First-principles data

Task: estimate the r²SCAN-D4//ωB97X-D3(BJ) result for gaseous InMe3(SMe2) (name: (dimethyl sulfide)trimethylindium) (remark: not checked against measurements; the ion is at best metastable).
Answer: anion vertical detachment energy (the anion is in loosely held pieces) 1.20 eV

Task: estimate the r²SCAN+rVV10 result for polar orthorhombic (Pca21) HfO2 with Ta on 3.12% of the cation sites and N on 1.56% of the anion sites (stress-free, one quasi-random Hf31TaO63N cell, single domain, axis 1 the long one and 3 along the polarization as counted from fluorite) (remark: not checked against measurements).
Answer: elastic constant C44 99 GPa, elastic constant C55 100 GPa and elastic constant C66 142 GPa

Task: estimate the r²SCAN+rVV10 result for wurtzite ZnO containing 8.33 at.% beryllium relative to total cations (0 GPa, one Zn44Be4O48 quasirandom supercell, spatially uniform +P to −P switching through P6_3/mmc).
Answer: mean travel of the anions relative to the cations 1.234 Å and effective charge of an anion over its travel -1.99 e

Task: estimate the DD-r²SCAN result for tellurium replacing oxygen in monoclinic ZrO2 (4-coordinate O site, mean O–Zr bond length 2.21 Å, spin-only moments 0 μB (charge +4) and 1 μB (charge +3)) (remark: it has rearranged away from the named sites; one charge is never the lowest (negative U); an unsure charge correction).
Answer: mass-weighted displacement ΔQ between the charge states (+4/+3) 3.62 amu^½ Å and largest displacement of an atom between the charge states (+4/+3) 0.26 Å

Task: estimate the r²SCAN result for a dangling bond on an N atom bonded to three Ga, near SiO2/polar-GaN interfaces (distance from interface 2 1.1 Å, within GaN, (000-1) N-face in contact with SiO2) (remark: one site in one model; the same calculation in HSE06 failed its lab check on Si and SiC).
Answer: transition level above valence band of GaN (0/-1) 1.20 eV

Task: estimate the r²SCAN result for the molecular O2 interstitial defect in low-density a-InGaZnO4 (5.53 g/cc) (charge -1, as a superoxide ion, with O bonded to Ga at 2.29 Å, and O bonded to Zn at 2.12 Å, In at 2.20 Å) (remark: a learned potential made the glass).
Answer: O-O bond length 1.331 Å, highest harmonic wavenumber of the defect's atoms, with the host held 1148 cm-1 and mean Bader charge of that O -0.41 e

Task: estimate the HSE result for H_i in a-In-Ga-Zn-O (In:Ga:Zn = 2:1:3) (model 4 (162 atoms/cell), Fermi level at EC, reservoir ½H2) (remark: a learned potential made the glass; not checked against measurements).
Answer: formation energy at the most stable site (charge +1) -1.36 eV and formation energy at the most stable site (charge -1, counting only the hydride at -1) 0.82 eV

Task: estimate the ωB97M-V//ωB97X-D3(BJ) result for gaseous SbCl⁻ (anion of: antimony monochloride).
Answer: ground-state spin multiplicity 2

Q: What does DD-RSH-CAM give for bismuth replacing gallium in monoclinic GaAl7N8 in Cm (atomically ordered alloy) (remark: spin-orbit coupling matters here, and is left out; a charge may not be stable)?
A: The transition level above valence band (0/-1) is 5.29 eV, the transition level below conduction band (0/-1) is 0.69 eV, the transition level above valence band (-1/-2) is 5.52 eV and the transition level below conduction band (-1/-2) is 0.46 eV.

Q: What does rev-vdW-DF2//r²SCAN+rVV10 give for the reaction C3H9OSi* + H2 → C3H10OSi + H* at a full inhibitor layer of (dimethylamino)trimethylsilane (bound by SiMe3(NMe2) + H* → SiC3H9* + C2H7N; 2.7 per nm²) on model native oxide of Mo: a-MoO3, 4.1 OH nm⁻² (slab cell with a surface area of 1.46 nm²) (remark: r2SCAN+rVV10 missed its lab check on layers' densities and losses; one patch of a glass that a learned potential made)?
A: The reaction energy (from the separated reactants to the adsorbed products) is 0.83 eV, the reaction energy (from the separated reactants to the separated products) is 1.36 eV and the desorption energy of the gaseous product is 0.53 eV.

Q: What does HSE give for iron replacing magnesium in MgO (Δμi = 0 for all elements, relative to the elemental phases) (remark: a hybrid suits this metal reservoir poorly; not checked against measurements)?
A: The formation energy with Fermi level in mid gap is 2.57 eV, the most stable charge with Fermi level in mid gap is 0.00 e, the formation energy with Fermi level at valence band top (charge +2) is -0.51 eV, the formation energy with Fermi level at valence band top (charge +1) is -0.38 eV, the formation energy with Fermi level at valence band top (charge 0) is 2.57 eV and the formation energy with Fermi level at valence band top (charge -1) is 8.61 eV.

Task: estimate the HSE06-D3(BJ)//r²SCAN+rVV10 result for the reaction O-H* + SiH3(nBu) → O-SiH2(nBu)* + H2 (SiH3(nBu) = butylsilane) on methylated amorphous SiO2 (a model of SiOCH), with 2.8 Si-CH3 and 1.4 OH per nm² (1.45 nm² cell) (remark: not checked against measurements; one patch of a glass that a learned potential made; the slab may have a lower form).
Answer: reaction energy (from the separated reactants to the adsorbed products) -1.42 eV, reaction energy (from the separated reactants to the separated products) -1.35 eV and desorption energy of the gaseous product 0.07 eV

Q: What does r²SCAN ΔSCF on r²SCAN+rVV10 geometries give for an Al atom (bonded to 2 C, and to 3 Ir of the surface) of intact adsorbed AlEt3 on bare Ir(111) (coverage 0.98 per nm²) (remark: not checked against measurements; partly dissociated, with a bond stretched by over 18%)?
A: The core-level Al 2p3/2 binding-energy shift (relative to Al bonded to 3 C in gaseous AlEt3, after adding the adsorbate-free surface's work function) is -0.51 eV, the initial-state part of the Al 2p3/2 shift (relative to Al bonded to 3 C in gaseous AlEt3, after adding the adsorbate-free surface's work function) is 2.24 eV and the final-state (screening) part of the Al 2p3/2 shift (relative to Al bonded to 3 C in gaseous AlEt3, after adding the adsorbate-free surface's work function) is -2.75 eV.

Q: What does LAK on r²SCAN geometries give for an H atom (neighbours Zn at 1.67 Å (which has 3 O), Zn at 1.70 Å (4 O); nearest O at 2.74 and 2.75 Å) at an O vacancy holding one H (charge +1; as H on metal; the missing O was bonded to 1 In and 2 Zn; nearest metals Zn at 1.8 Å, Zn at 1.9 Å, In at 2.8 Å, Zn at 2.8 Å and Zn at 3.3 Å) in a-InGaZnO (In:Ga:Zn = 1:1:2) (remark: such values missed their lab check, which had only other elements; a learned potential made the glass; the sign means little, as η is near 1)?
A: The quadrupole coupling C_Q of ²H is -0.043 MHz and the field-gradient asymmetry η is 0.93.

Task: estimate the transition-state theory on r²SCAN+rVV10 result for the reaction Mo(CO)6 → Mo(CO)5* + CO at a full inhibitor layer of acetylacetone (enol) (bound by Hacac + NH2* → C5H7O2* + NH3; 3.4 per nm²) on amorphous Si3N4 with 4.3 NH2 and 4.3 NH per nm² (1.16 nm² cell, gas at 10 Pa) (remark: not checked against measurements; from a constrained structure, not a true saddle; its edge-sharing tetrahedra may be unusually reactive; one patch of a glass that a learned potential made; the slab has a lower form; with estimated vibrations).
Answer: log10 of the prefactor of the reaction from the adsorbed state in s⁻¹ (250 °C) 12.2 and log10 of the rate constant of the reaction from the adsorbed state in s⁻¹ (250 °C) -45.0

Q: What does harmonic transition-state theory on r²SCAN+rVV10//rev-vdW-DF2 give for the reaction Al(C2H5)2* + RhF6* → Al(C2H5)2F* + RhF5* on Al/Rh-terminated RhAl(110) (remark: the same calculation in rev-vdW-DF2 missed its lab check on barriers; only an estimate, as no saddle converged)?
A: The log10 of the backward rate constant in s⁻¹ (300 °C, per site at unit coverages) is -25.4.

Q: What does r²SCAN+rVV10 give for the etch step (*Ge)2(*SiH)GeH + O(g) → (*Ge)2(*SiH)Ge• + OH(g) (O• taking H) on Si0.5Ge0.5(100)-(2×1), with one H on each dimer atom (1.22 nm² cell) (remark: its k-points omit Γ, so the gap may be too wide; one random arrangement of the alloy)?
A: The highest occupied level of the slab (before the step, relative to vacuum) is -5.06 eV and the lowest unoccupied level of the slab (before the step, relative to vacuum) is -3.37 eV.

Q: What does HSE06-D3(BJ)//r²SCAN+rVV10 give for the reaction C2H4(g) → C2H4* (addition to dangling bonds; one C atom bonds to each site) at two neighbouring top atoms (bare C and bare C) on otherwise hydrogen-covered 4H-SiC(000-1) (lateral cell area of 0.98 nm²) (remark: not checked against measurements)?
A: The reaction energy (from the separated reactants to the product) is -3.90 eV.

Q: What does PBE0-D3(BJ)//ωB97X-D3(BJ) give for the gas-phase silylation Mo(CH2CHCH2)Cp(CO)2 + SiH4 → Mo(SiH3)Cp(CO)2 + CH3CHCH2 (remark: not checked against measurements)?
A: The reaction enthalpy at 298 K is 39.3 kJ/mol.

Q: What does HSE06 ΔSCF on r²SCAN geometries give for a Ga atom (neighbours O at 1.86, 1.90 and 1.91 Å; H at 1.59 Å; nearest metal Zn at 2.90 Å; 1.59 Å from the defect) at an O vacancy holding two H (charge +2; as one H on metal and a hydroxyl; the missing O was bonded to 1 Ga and 3 Zn; nearest metals Ga at 1.8 Å, Zn at 2.1 Å, Zn at 2.3 Å, Zn at 2.8 Å and Zn at 3.3 Å) in a-InGaZnO (In:Ga:Zn = 1:3:6) (remark: not checked against measurements; a learned potential made the glass; the structure isn't a minimum in HSE06; without the cell's charged background, about 0.2 eV higher per unit of positive charge)?
A: The core-level Ga 2p binding-energy shift (relative to its element's mean in the defect-free film) is 0.42 eV.

Q: What does harmonic transition-state theory on optB88-vdW//rev-vdW-DF2 give for the F-transfer step from adsorbed SiHF to the Rh(111) surface, SiHF* → SiH* + F* (remark: the same calculation in rev-vdW-DF2 missed its lab check on barriers)?
A: The log10 of the forward rate constant in s⁻¹ (200 °C) is 0.4, the log10 of the forward rate constant in s⁻¹ (300 °C) is 2.5, the log10 of the forward rate constant in s⁻¹ (400 °C) is 4.0 and the log10 of the backward rate constant in s⁻¹ (300 °C, per site at unit coverages) is 11.6.

Task: estimate the a mean-field microkinetic model on RPBE//rev-vdW-DF2 (worse than guessing on published processes) result for thermal ALD of PtSi on Si-terminated PtSi(011) (axes b < a < c) from Pt(CH3)2(cod), then SiH3N(CH3)2 (doses: 10 Pa for 2 s then 100 Pa for 10 s, with 5 s purges, cod: 1,5-cyclooctadiene) (remark: this model missed its lab check; growth from the precursor alone may be false; the model has no sink for the precursor's carbon, so any that stays limits growth; saturation is unsure, as dense layers rebuild the surface; no growth of PtSi, with solid C favoured; that may be false, as this functional puts deposition too far uphill).
Answer: net Pt growth per cycle (400 °C) 0.00 atoms/nm² and net Si growth per cycle (400 °C) 0.00 atoms/nm²

Task: estimate the r²SCAN result for H_i in a-In-Sn-Zn-O (In:Sn:Zn = 3:1:2) (Q = +1, μ3-hydroxo, r(M–O) = 2.13, 2.17, 2.43 Å for M = In, Sn, Zn, shortest r(H···O′) = 1.68 Å) (remark: a learned potential made the glass; this method's wavenumbers just missed their lab check).
Answer: harmonic O-H stretch wavenumber 3115 cm-1, O-H bond length 0.993 Å and Bader charge of H 0.61 e

Q: What does ωB97M-V//ωB97X-D3(BJ) give for the product complex of the gas-phase ligand exchange RuOF4 + Al(CH3)3 → RuO(CH3)F3 + Al(CH3)2F (singlet) (remark: not checked against measurements)?
A: The enthalpy at 298 K relative to the separated reactants is -344.1 kJ/mol.

Q: What does GGA-PBEsol give for lithium replacing cobalt in B20 CoSi in P2_13 (remark: not checked against measurements)?
A: The change in formation energy at a hydrostatic volume change of -1.5% is 42 meV, the change in formation energy at a hydrostatic volume change of +1.5% is -45 meV, the change in formation energy at -2% biaxial strain in the (001) plane is 69 meV, the change in formation energy at +2% biaxial strain in the (001) plane is -69 meV, the change in formation energy at -1% strain under uniaxial stress along [100] is 13 meV and the change in formation energy at +1% strain under uniaxial stress along [100] is -12 meV.

Task: estimate the optB88-vdW//rev-vdW-DF2 result for N2H4* dissociation to NH2NH* + H* on NH/Mo(110) with 12.5 NH species/nm² (lateral cell area: 1.12 nm²) (remark: the same calculation in rev-vdW-DF2 missed its lab check on clean surfaces' barriers; the barrier may be too high, as the path starts above the reactants' lowest state).
Answer: activation barrier from the adsorbed reactant 1.11 eV, reverse activation barrier from the separately adsorbed products 1.58 eV and energy of the transition state less that on the clean surface, both relative to the gas 1.42 eV

Q: What does r²SCAN+rVV10 give for the reaction AsH3(g) → AsH2* + H* (dissociative adsorption; AsH2 goes to the Si adatom and H to the Si rest atom) at an adatom and the nearest rest atom (bare Si and bare Si) on clean Si(111)-2x2, adatom model (lateral cell area of 1.54 nm²)?
A: The zero-point correction to the activation barrier (from the adsorbed state) is -0.04 eV, the zero-point correction to the transition-state energy (relative to the separated reactants) is 0.00 eV, the zero-point correction to the adsorption energy before reaction is 0.04 eV and the zero-point correction to the reaction energy (from the separated reactants to the product) is 0.07 eV.

Task: estimate the LAK on r²SCAN geometries result for an O atom (bonded to 3 Ga; 3.43 Å from the defect) at interstitial H (charge -1; as H on metal; nearest metals Ga at 1.6 Å, Ga at 2.6 Å, Ga at 3.1 Å, Ga at 3.2 Å and Ga at 3.3 Å) in amorphous In-Ga oxide (In:Ga = 1:5) (remark: such values missed their lab check; a learned potential made the glass; usually not the lowest form at this charge).
Answer: quadrupole coupling C_Q of ¹⁷O -5.19 MHz

Task: estimate the ωB97M-V/SMD//B3LYP-D4 result for the aqueous cleavage of the Si-O bond of Si(CH3)2-O in the ring Si(CH3)2O(SiH2O)2 (a cluster model of a low-k organosilicate) by OH⁻ (explicit solvation by 3 further H2O, 1 mol dm⁻³ etchant, by an associative mechanism) (remark: this method missed its lab check).
Answer: electronic energy of the reactant complex relative to the separated reactants -26.6 kJ/mol, electronic energy of the first transition state relative to the separated reactants (Si-O forms) -3.8 kJ/mol, electronic energy of the intermediate relative to the separated reactants (adduct) -31.4 kJ/mol, electronic energy of the second transition state relative to the separated reactants (Si-O breaks) -30.1 kJ/mol and electronic energy of the product complex relative to the separated reactants -87.1 kJ/mol

Q: What does r²SCAN give for tungsten at the coincidence-lattice interface of ruthenium (0001) with the titanium-terminated (111) face of TiN (solute at the most open of the Ru sites, 1.01 nm² of interface per solute, matching 16:13 surface unit cells, rotated 13.9°, TiN at 0.3% and 0.3% strain) (remark: not checked against measurements; an idealized interface, with no sites tried inside the TiN)?
A: The segregation energy from a substitutional site in bulk Ru (negative if bound) is 0.31 eV.

Q: What does ωB97M-V//ωB97X-D3(BJ) give for gaseous Mo(tBu)Cl5 (name: (tert-butyl)pentachloromolybdenum) (remark: not checked against measurements; the neutral has a lower form)?
A: The vertical ionization energy is 9.36 eV, the adiabatic ionization energy (the cation is rearranged) is 6.11 eV and the vertical electron affinity is 3.98 eV.

Q: What does r²SCAN give for planar-constrained hexagonal h-AlN with 33.3% of the cations replaced by Sc (εxx = εyy = -1% referred to the wurtzite phase's (0001) plane, one SQS realization, Al32Sc16N48) (remark: not checked against measurements)?
A: The energy relative to the wurtzite film is 310.8 meV per formula unit.